1. F segregated at the Σ5 (210)[001] symmetric tilt grain boundary in fcc Rh, 1 solute atom per 0.81 nm²: RPBE (remark: the same calculation in r2SCAN missed its lab check) E_seg at the most favorable segregation site, relative to a substitutional site in bulk Rh (negative if bound) -1.18 eV